Computed values

The (100) face of AgAu$_{2}$Mn in I$\bar{4}$m2, No. 119 (8.0 Å film) was studied in DFT-LDA, where its electron work function equals 4.87 eV.

Within r²SCAN, the (100) face of Ga$_{3}$InCu in P2$_{1}$/m, No. 11 (11.9 Å film) is found to have a calculated band gap E$_{g}$ of 0.00 eV.

A neutral Mn antisite on the Ga site (MnGa) in Ga$_{2}$CoMn in I4/mmm, No. 139 (32-atom cell) was studied in GGA-PBEsol, where its average outward displacement of the defect's nearest neighbors equals -0.018 Å and its maximum host-atom displacement Δr$_{max}$ equals 0.055 Å.

A neutral Br vacancy (site 2 of 2) in Na2PbMnBr6 in R3 (30-atom cell, from the pure elements) was studied in r²SCAN+rVV10 (remark: doubtful: it includes the strain energy of another functional's geometry), where its formation energy E$_{f}$ equals 3.50 eV.

Within DFT-LDA, the (010) surface of Ru4Ni in Immm (3.7 Å film) is found to have an electron work function of 4.80 eV.

The (010) face of CdBeSe$_{2}$ in Pmc2$_{1}$, No. 26 (20.9 Å film) was studied in HSE, where its surface energy equals 0.39 J/m².

Within GGA-PBEsol, Ca3Au9Sn2 in C2/m (remark: doubtful: it relaxed to a cell whose proportions differ from the given one's by over 8%) is found to have a formation enthalpy of -0.50 eV per atom.

As measured, Ba4CeMn3O12 (R-3m) has a = 5.798, c = 28.607 Å (12R). Ba4CeMn3O12 in R-3m was studied in GGA-PBEsol (remark: not the ground state), where its lattice constant a equals 5.750 Å and its cell length c equals 28.68 Å.

The (010) surface of MgCd4Se5 in Cm (4.3 Å film) was studied in r²SCAN+D4, where its ionisation energy equals 6.13 eV.

Within HSE, a neutral Se-on-S antisite (site 3 of 9) in a sheet of HfSn4S9Se (30-atom cell) is found to have a calculated largest energy gap near the Fermi level of 1.423 eV and a calculated HOMO-LUMO gap of 1.423 eV.

A neutral As vacancy (site 1 of 2) in Al4NAs3 in C2 (48-atom cell, from the pure elements) was studied in HSE (remark: doubtful: it includes the strain energy of another functional's geometry), where its formation energy E$_{f}$ equals 1.88 eV.

AgNaF$_{2}$ in R$\bar{3}$m, No. 166 was studied in HSE, where its calculated band gap E$_{g}$ equals 3.64 eV.

The (001) face of Ni$_{2}$Mn in I4$_{1}$/amd, No. 141 (5.4 Å film) was studied in DFT-LDA (remark: doubtful), where its spin polarization near the Fermi level equals 29.73 %.

Within GGA-PBEsol, the (11$\bar{2}$0) face of TiCuGe in P6$_{3}$mc, No. 186 (8.1 Å film) is found to have a near-Fermi-level density of states (DOS, window half-width ≈ 0.2 eV) of 0.733 states/eV per atom.

In the lab, undoped BaTiO3 (tetragonal perovskite) shows a band gap of 3.2 eV (approximate value). Bi substituting for Ti (BiTi) (site 1 of 2) in hexagonal barium titanate in P6$_{3}$/mmc, No. 194 (1 in 6) was studied in HSE, where its calculated largest energy gap near the Fermi level equals 0.980 eV, its calculated HOMO-LUMO gap equals 0.827 eV, its M$_{tot}$ per cell equals 1 Bohr magnetons and its largest atomic spin magnetic moment equals 0.229 Bohr magnetons.

The (100) face of Al$_{5}$NiCo$_{2}$ in I4mm, No. 107 (9.9 Å film) was studied in v2-sregTM, where its near-Fermi-level density of states (DOS, window half-width ≈ 0.2 eV) equals 0.516 states/eV per atom.

The (10-11) surface of BaZn2Sb2 in P-3m1 (10.5 Å film) was studied in HSE, where its calculated minimum direct energy gap equals 1.080 eV.

Within HSE, the (11$\bar{2}$0) face of GaHgSbTe in R3m, No. 160 (8.9 Å film) is found to have an ionisation energy of 5.22 eV.

Within mTASK, Sb substituting for Se (SbSe) in TeOSe in P2$_{1}$/m, No. 11 (1 in 8) (remark: doubtful) is found to have a calculated largest energy gap near the Fermi level of 0.957 eV.

Within TASK, the (001) face of FeSeS in P2$_{1}$3, No. 198 (8.3 Å film) is found to have an ionisation energy of 4.81 eV.

The (110) face of baddeleyite (zirconia) (3.6 Å film) was studied in optB88-vdW, where its ionisation energy equals 6.75 eV.

Within r²SCAN, the (110) face of Ga$_{3}$Ni$_{2}$Mn in P4/mmm, No. 123 (7.7 Å film) is found to have a surface energy of 1.24 J/m².

Within HSE, a neutral Ca antisite on the Sb site (CaSb) in MnCa$_{2}$SbO$_{6}$ in C2/m, No. 12 (40-atom cell) (remark: not the ground state) is found to have a calculated HOMO-LUMO gap of 0.000 eV, a M$_{tot}$ per cell of 13 Bohr magnetons and a largest atomic spin magnetic moment of 3.079 Bohr magnetons.

The (010) face of Ni$_{13}$V$_{2}$ in P$\bar{1}$, No. 2 (11.4 Å film) was studied in PET-OMat-S (machine-learned potential), where its surface energy equals 2.75 J/m².

ZrCu7Al5 in Cm was studied in HSE03, where its near-Fermi-level density of states (DOS, window half-width ≈ 0.4 eV) equals 0.239 states/eV per atom.

Within r²SCAN+rVV10, a 2D sheet of BiTe$_{2}$ in C2/m, No. 12 (1 layer) is found to have a hole effective mass m$_{h}$* harmonically averaged over directions of 0.193 m_e.

Within HSE, the (100) face of NiNbAs in Pnma, No. 62 (9.4 Å film) is found to have a calculated band gap E$_{g}$ of 0.00 eV.

Ga substituting for Cr (GaCr) in CrMgO$_{3}$ in R$\bar{3}$, No. 148 (1 in 8) was studied in r²SCAN, where its lattice constant a equals 4.976 Å, its cell length c equals 13.72 Å, its mean distance between the dopant and its 6 nearest neighbours equals 1.998 Å and its change in cell volume per atom equals 0.330 %.

Within GGA-PBEsol, Al$_{8}$Nb in C2/m, No. 12 (middle pair) (remark: doubtful: the cell, or its vacuum, may be too small for this result) is found to have a pair interaction energy E$_{int}$ (negative values indicate attraction) of -0.003 eV.

Within HSE, the (100) face of Al$_{5}$Ti$_{2}$ in C2/m, No. 12 (11.3 Å film) is found to have a near-Fermi-level density of states (DOS, window half-width ≈ 0.2 eV) of 0.411 states/eV per atom.

Zn$_{8}$S$_{6}$TeSe in Pm, No. 6 was studied in SevenNet-0 (machine-learned potential), where its mean atomic volume equals 21.7 Å^3/atom.

The (100) surface of Ni4Cu5 in I4/mmm (11.2 Å film) was studied in r²SCAN+rVV10, where its electron work function equals 4.54 eV.